Task: estimate the rev-vdW-DF2//r2SCAN+rVV10 result for SiH₄ adsorbed on OH-terminated amorphous SiO₂ (4.1 OH nm⁻²) (associative (non-dissociative) adsorption at 0.69 nm⁻²) (remark: the same calculation in r2SCAN+rVV10 missed its lab check; one small patch, and a learned potential made the glass; the surface is metastable, as it has a lower form).
Answer: adsorption energy (negative if bound) -0.31 eV